First-principles data

In4IrLiSr (#123) was studied in r2SCAN, where its enthalpy of formation equals -0.3 eV/atom.

Ti3IrH3 (Pm-3n) was studied in r2SCAN, where its enthalpy of formation equals -0.5 eV/atom.

Within r2SCAN, AsI3Ra3 (#47) is found to have an enthalpy of formation of -1.8 eV/atom.

Within rev-vdW-DF2, O3SbTl3 (#157) is found to have an enthalpy of formation of -0.8 eV/atom.